Computed values

When a (010)-oriented surface of plutonium (Fddd, orthorhombic) (9.7 Å film) is calculated with r2SCAN, the average nearest-neighbor distance ⟨d<sub>NN</sub>⟩ is 2.328 Å, the film thickness (nucleus to nucleus) is 8.123 Å and the minimum nearest-neighbour distance is 2.288 Å.

When the (100) SmNi2B2C surface (I4/mmm) (5.4 Å film) is calculated with PBEsol, the average nearest-neighbor distance ⟨d<sub>NN</sub>⟩ is 1.830 Å, the film thickness (nucleus to nucleus) is 3.798 Å and the minimum nearest-neighbour distance is 1.452 Å.